Computed values

At the r2SCAN level, the potassium chromium hydride KCr₂H₇ (Amm2, #38) shows a volume per atom of 10.8 Å³ per atom.